Calculated properties

1. hexagonal V2ScB6 [No. 191]: SevenNet-l3i5 (machine-learned potential) energy of formation -0.8 eV per atom
2. HfZrMoS6 [P-31m]: PET-OMat-S (machine-learned potential) (remark: doubtful: it includes the strain energy of another functional's geometry) energy of formation -1.2 eV per atom
3. monoclinic MnCuBaSe3 [No. 11]: r2SCAN (remark: doubtful: it includes the strain energy of another functional's geometry) energy of formation -1.1 eV per atom
4. Au2NiSn [P4/nmm]: vdW-DF-C09 energy of formation -0.1 eV per atom
5. orthorhombic Ni3Pt2CoFe2 [No. 47]: r2SCAN (remark: doubtful: it includes the strain energy of another functional's geometry) energy of formation -0.2 eV per atom
6. Nb2Sn [I4/mmm]: HSE06 (remark: doubtful: it includes the strain energy of another functional's geometry) energy of formation -0.3 eV per atom
7. LuInTe3 [Cmc21]: r2SCAN+D3(BJ) energy of formation -1.0 eV per atom
8. tetragonal GaAuZn2Se4 [No. 121]: PET-MAD-S 1.6 (machine-learned potential) energy of formation -0.6 eV per atom